Calculated properties

transition-state theory on rev-vdW-DF2//r2SCAN+rVV10 run on a-Si3N4 with an areal density of 4.3 per nm² for NH2 and 4.3 per nm² for NH, reaction [C6H3N3]H* + RuO4 → [C6H3N3]ORuO2(OH)* at a full inhibitor layer of benzotriazole (bound by benzotriazole + NH2* → C6H4N3* + NH3; 3.4 per nm²), cell footprint 1.16 nm², gas pressure set to 10 Pa (remark: not checked against measurements; its edge-sharing tetrahedra may be unusually reactive; one patch of a glass that a learned potential made; the slab has a lower form; with estimated vibrations) finished: log10 of net reaction events per site per second at 150 °C, disregarding competing reactions = -4.6, log10 of net reaction events per site per second at 250 °C, disregarding competing reactions = -3.7, log10 of net reaction events per site per second at 350 °C, disregarding competing reactions = -3.5
HSE06 hybrid DFT run on 4H-SiC (P63mc), vacancy of Si next to interstitial H, 4H polytype, charge 0, spin 3/2, on the hexagonal site of Si, about C3v symmetry, nucleus: H with 1 C at 1.11 Å, part of the defect, 2.54 Å from the atom with the most spin (remark: a state with opposed spins is lower; not HSE06's ground state) finished: ¹H HFC Axx (principal value of smallest magnitude) = 0.46 MHz, intermediate-magnitude principal value of the ¹H hyperfine tensor = 0.46 MHz, ¹H HFC Azz (principal value of largest magnitude) = 8.63 MHz